Simulation summary

| formula | symmetry | functional | energy of formation [eV per atom] | measured |
|---|---|---|---|---|
| enargite Cu₃AsS₄ | - | HSE06 | -0.30 | formation enthalpy = -179 kJ/mol (enargite, 298.15 K) |
| Li₃Sr₃Ni₄N₄ | Immm | r2SCAN | -0.57 | - |
| SrPt4Ge2 | P42/mnm | r2SCAN | -0.70 | - |
| antifluorite Cu₂Te | - | r2SCAN | 0.09 | Cu2Te (phase not stated): formation enthalpy = -10 kcal/mol (298 K) |
| Fe₁₃Ir₃ | P4/mmm | r2SCAN | -0.13 | - |
| Ta₄Nb₄Ru | I4/mmm | r2SCAN | -0.17 | - |
| Mn2Ir4GaGe | R-3m | r2SCAN | -0.43 | - |
| Sc₂ZnS | Cmcm | r2SCAN | -1.25 | - |